Calculations on K2Ba4C12H7 [P-3m1, No. 164] with r²SCAN+rVV10 yield a bulk modulus K of 70 GPa.
With r2SCAN, we obtain for Zn2ThBaSi2 [P-3m1, No. 164] a bulk modulus K of 72 GPa.
With r2SCAN, we obtain for Ru14B9 [P63/mmc] a bulk modulus K of 323 GPa.
With r2SCAN, we obtain for Ho3Sb5O12 [I-43m, No. 217] a bulk modulus K of 75 GPa.
Calculations on MgBe2F6 [C2] with r2SCAN yield a bulk modulus K of 13 GPa.
Calculations on Au4Cu5RbGe4 [I4/mcm, No. 140] with PBEsol yield a bulk modulus K of 105 GPa.
With r²SCAN+rVV10, we obtain for BiK3O [P21/m, No. 11] a bulk modulus K of 15 GPa.
With PBEsol, we obtain for Zr21Th6C26 [Fm-3m, No. 225] a bulk modulus K of 194 GPa.
With r2SCAN, we obtain for Fe6BAs2 [P-62m, No. 189] a bulk modulus K of 144 GPa.
Calculations on Be2ZnTe3 [Cc, No. 9] with r2SCAN yield a bulk modulus K of 56 GPa.
Calculations on Pd3MgK2S2 [P-3m1, No. 164] with r2SCAN yield a bulk modulus K of 36 GPa.
Calculations on Lu4CaNaKO8 [P21/m, No. 11] with r2SCAN yield a bulk modulus K of 74 GPa.
Calculations on W4TiC5 [R-3m, No. 166] with r2SCAN yield a bulk modulus K of 371 GPa.
Calculations on W2Ta2Hf5C9 [P-3m1, No. 164] with r2SCAN yield a bulk modulus K of 300 GPa.
Calculations on Nb2SnS6 [P-3m1, No. 164] with r²SCAN+rVV10 yield a bulk modulus K of 46 GPa.
Calculations on Ti7N9 [C2/m, No. 12] with r2SCAN yield a bulk modulus K of 236 GPa.